With LDA, we obtain for Co1 Fe1 Ni1(100) surface (space group I4mm) (3.7 Å film) (remark: doubtful: it includes the strain energy of another functional's geometry) a specific surface energy of 3.25 J/m².